Compound  Space group  Method  Remark  Result
Hf4Ti2PdSb (hafnium titanium palladium antimonide)  Pm, monoclinic  DFT-PBEsol  -  ΔE_f -0.33 eV per atom
intermetallic V5IrGa2  I4/mmm, tetragonal  SevenNet-0 (machine-learned potential)  doubtful: it relaxed to a cell whose proportions differ from the given one's by over 8%  second-order elastic constant C44 45.24 GPa; largest normal-mode wavenumber at the simulation cell's Brillouin-zone center 242.7 cm-1; Poisson's ratio (Hill) 0.410; aggregate compressional wave velocity V_P 5.250 km s⁻¹; v_t (polycrystal) 2.045 km s⁻¹; θ_D from the mean sound velocity 287.4 K